DFT results

When CuAl2-type Ta2Ni [I4/mcm, tetragonal] is calculated with EAM (force field), the elastic stiffness constant C44 is 56.11 GPa, the VRH Poisson's ratio is 0.361, the vL (polycrystal) is 3.921 km/s, the vt (polycrystal) is 1.830 km/s and the Debye temperature from elastic wave velocities is 246.4 K.

When HfNbInC [P-3m1] is calculated with SevenNet-0 (machine-learned potential), the elastic stiffness constant C44 is 36.72 GPa, the VRH Poisson's ratio is 0.353, the vL (polycrystal) is 4.447 km/s, the vt (polycrystal) is 2.121 km/s and the Debye temperature from elastic wave velocities is 276.0 K.

We ran SevenNet-l3i5+D3(BJ) (machine-learned potential) on rhombohedral AgAu3In4O8 [R-3m, rhombohedral] and found that its elastic stiffness constant C44 is 17.86 GPa, its largest normal-mode wavenumber at the simulation cell's Brillouin-zone center is 592.3 cm⁻¹, its ΔH_mix relative to AgInO2 (R-3m) and AuInO2 (R-3m) is -8.393 meV/atom, its VRH Poisson's ratio is 0.385, its vL (polycrystal) is 4.360 km/s and its vt (polycrystal) is 1.887 km/s.

When tetragonal TaW2Mo [P4mm, tetragonal] is calculated with EAM (force field), the elastic stiffness constant C44 is 126.8 GPa, the VRH Poisson's ratio is 0.300, the vL (polycrystal) is 5.061 km/s, the vt (polycrystal) is 2.707 km/s and the Debye temperature from elastic wave velocities is 355.2 K.

When hexagonal Ti4ZnGeC2 [P-6m2, hexagonal] is calculated with PET-MAD-S 1.6 (machine-learned potential), the elastic stiffness constant C44 is 78.56 GPa, the VRH Poisson's ratio is 0.250, the vL (polycrystal) is 6.759 km/s, the vt (polycrystal) is 3.901 km/s and the Debye temperature from elastic wave velocities is 543.1 K.

We ran PET-OMat-S (machine-learned potential) on tetragonal Zr2Sn2FeNi [P42_12, tetragonal] and found that its elastic stiffness constant C44 is 56.66 GPa, its largest normal-mode wavenumber at the simulation cell's Brillouin-zone center is 268.1 cm⁻¹, its VRH Poisson's ratio is 0.277, its vL (polycrystal) is 4.874 km/s, its vt (polycrystal) is 2.707 km/s and its Debye temperature from elastic wave velocities is 341.8 K.

We ran MACE-MPA-0 (machine-learned potential) on tetragonal Mg2TaPt3 [P4/mmm, tetragonal] and found that its elastic stiffness constant C44 is 92.11 GPa, its VRH Poisson's ratio is 0.295, its vL (polycrystal) is 4.181 km/s, its vt (polycrystal) is 2.255 km/s and its Debye temperature from elastic wave velocities is 297.1 K.

We ran MACE-MPA-0 (machine-learned potential) on trigonal CsCaSbCl6 [P312, trigonal] and found that its elastic stiffness constant C44 is 3.55 GPa, its VRH Poisson's ratio is 0.289, its vL (polycrystal) is 2.500 km/s, its vt (polycrystal) is 1.362 km/s and its Debye temperature from elastic wave velocities is 132.8 K.

When cubic Na3NbSe4 [I-43m, cubic] is calculated with PBEsol, the elastic stiffness constant C44 is 0.33 GPa and the VRH Poisson's ratio is 0.432.

We ran HSE06 on chalcopyrite AgAlS2 and found that its elastic stiffness constant C44 is 29.04 GPa, its VRH Poisson's ratio is 0.348, its vL (polycrystal) is 5.012 km/s, its vt (polycrystal) is 2.418 km/s and its Debye temperature from elastic wave velocities is 291.8 K.

We ran MACE-MPA-0 (machine-learned potential) on Ti2V2CN3 [R-3m] and found that its elastic stiffness constant C44 is 178.3 GPa, its VRH Poisson's ratio is 0.264, its vL (polycrystal) is 9.110 km/s, its vt (polycrystal) is 5.161 km/s and its Debye temperature from elastic wave velocities is 814.0 K.

We ran HSE06 on Sc2CF2 MXene [P-3m1] and found that its elastic stiffness constant C44 is 20.34 GPa, its VRH Poisson's ratio is 0.171, its vL (polycrystal) is 5.357 km/s, its vt (polycrystal) is 3.374 km/s and its Debye temperature from elastic wave velocities is 466.6 K.

When trigonal ZrNb3Al2C2 [P3m1, trigonal] is calculated with PET-OMAD-S (machine-learned potential), the elastic stiffness constant C44 is 116.9 GPa, the VRH Poisson's ratio is 0.224, the vL (polycrystal) is 6.735 km/s, the vt (polycrystal) is 4.018 km/s and the Debye temperature from elastic wave velocities is 537.9 K.

We ran MACE-MPA-0 (machine-learned potential) on tetragonal LaRhNiGa2 [P4/nmm, tetragonal] and found that its elastic stiffness constant C44 is 26.79 GPa, its VRH Poisson's ratio is 0.355, its vL (polycrystal) is 3.934 km/s, its vt (polycrystal) is 1.867 km/s and its Debye temperature from elastic wave velocities is 237.0 K.

When Al5P3AsSb [R3m] is calculated with MACE-MPA-0 (machine-learned potential), the elastic stiffness constant C44 is 32.75 GPa, the VRH Poisson's ratio is 0.309, the Vickers hardness predicted by an empirical model is 5.436 GPa, the vL (polycrystal) is 6.478 km/s, the vt (polycrystal) is 3.406 km/s and the Debye temperature from elastic wave velocities is 400.4 K.

When tetragonal Sc4AsTe4 [I4/m, tetragonal] is calculated with PET-OMAD-S (machine-learned potential), the elastic stiffness constant C44 is 26.08 GPa, the largest normal-mode wavenumber at the simulation cell's Brillouin-zone center is 240.3 cm⁻¹, the VRH Poisson's ratio is 0.218, the vL (polycrystal) is 4.384 km/s, the vt (polycrystal) is 2.632 km/s and the Debye temperature from elastic wave velocities is 293.8 K.